Calculated properties

| Crystal | Symmetry | System | Method | Remark | Result | measured |
|---|---|---|---|---|---|---|
| Zn2AlNO2 | Cmc2_1 | Cu_Zn, 1/12 substitution | HSE06 | doubtful: it includes the strain energy of another functional's geometry | substitutional energy 2.12 eV | - |
| Ga4AlP3As2(11-20) surface | R3m | slab thickness = 3.9 Å | HSE06 | - | surface energy σ 0.61 J/m^2 | - |
| Ga3PAsSb | P-4m2 | Se_As, 1/4 substitution | HSE06 | - | calculated maximum bandgap in the neighbourhood of the Fermi energy 0.713 eV; calculated gap between the highest occupied and lowest unoccupied levels 0.000 eV | - |
| NbNiSn | F-43m | neutral Nb_i, 24-atom cell, μ_i = μ_i(pure element) | HSE06 | doubtful: it includes the strain energy of another functional's geometry | defect formation enthalpy ΔH_f 1.51 eV | - |
| KNaPdS2 | Cmc21 | neutral Pd vacancy, 50-atom cell | r2SCAN | - | mean radial displacement of the defect's first coordination shell (positive outward) 0.235 Å; greatest distance moved by any host atom 0.276 Å | - |
| Pt4Cu5(001) surface | I4/mmm | slab thickness = 5.7 Å | GAM | doubtful: it includes the strain energy of another functional's geometry | surface energy σ 1.59 J/m^2 | - |
| TaMoS2Se2 | P2/m | nanosheet, 1L | r2SCAN | doubtful | E_vac − E_F 5.97 eV | - |
| orthorhombic MgSiO3 perovskite | - | H_O (4-fold site), 1/24 substitution | vdW-DF2 | doubtful: it includes the strain energy of another functional's geometry | substitutional energy 6.84 eV | - |
| Gd3Ni3AlGa2 | Amm2 | - | PBEsol | - | magnetization M 2.37 μ_B/atom | - |
| Sc2Mn2CSi2(100) surface | I4/mmm | slab thickness = 9.4 Å | r2SCAN | - | nearest-neighbor distance averaged over all atoms 2.171 Å; min. internuclear distance 1.875 Å | - |
| RaAg2SnSe4(010) surface | I222 | slab thickness = 11.3 Å | HSE06 | - | calculated bandgap 2.00 eV | - |
| Sr3Ca3As4P2 | P-62m | - | BEEF-vdW | doubtful: it includes the strain energy of another functional's geometry | ΔH_mix relative to Ca3As2P (P-62m) and Sr3As2P (P-62m) 11.96 meV/atom | - |
| V3MoRu12 | Imm2 | - | r2SCAN | - | Debye temperature from elastic constants 477.2 K | - |
| Rb3Na2AuSb2(10-10) surface | R-3m | slab thickness = 8.3 Å | PBEsol | - | E_vac − E_F 2.64 eV | - |
| Bi2O3 | P31c | - | PBEsol | - | calculated bandgap 1.51 eV | Bi2O3 (phase not stated): band gap = 2.8 eV (n-type electrode) |
| Co3Pd2 | P-6m2 | Ir_Co (site 2 of 4), Ir doping level: 5.56% | r2SCAN | - | DOS within ~0.4 eV of E_F 0.905 states/eV per atom; spin polarization P close to the Fermi level -61.71 %; total spin moment per cell 37.91 Bohr magnetons; highest spin magnetic moment among all atomic sites 2.291 Bohr magnetons | - |
| Hf2TiCrN4 | I-4m2 | (100) surface, 10.9 Å film | PBEsol | - | calculated bandgap 0.00 eV | - |
| Cs2RbTaS2Se2 | Fmm2 | - | PBEsol | - | ΔH_f -1.19 eV per atom | - |
| Sc5Si3 | P63/mcm | Ba substituting for Sc (8-fold site), 1 in 20 | PBEsol | - | DOS within ~0.4 eV of E_F 0.679 states/eV per atom | - |
| Na2Pb2S3 | C2/m | - | PBEsol | - | Debye temperature from elastic constants 187.4 K | - |
| LaNiCu11 | P-1 | neutral Ni_Cu (next to 8 Cu and 2 Ni), 26-atom cell, μ_i = μ_i(pure element) | r2SCAN | - | defect formation enthalpy ΔH_f -0.02 eV | - |
| Ag8In3(100) surface | C2/m | slab thickness = 4.5 Å | r2SCAN | - | E_vac − E_F 4.10 eV | - |
| Ba2CrO3F | P4/nmm | (100) surface, 3.9 Å film | PBEsol | - | highest spin magnetic moment among all atomic sites 2.283 Bohr magnetons | - |
| Co3Zn2Ge2 | R-3m | - | MACE-MPA-0 (machine-learned potential) | - | G_Hill 64.59 GPa; Hill Young's modulus E_H 170.9 GPa; single-crystal elastic constant C11 265.6 GPa; single-crystal elastic constant C12 141.0 GPa; single-crystal elastic constant C13 102.5 GPa; single-crystal elastic constant C33 233.7 GPa | - |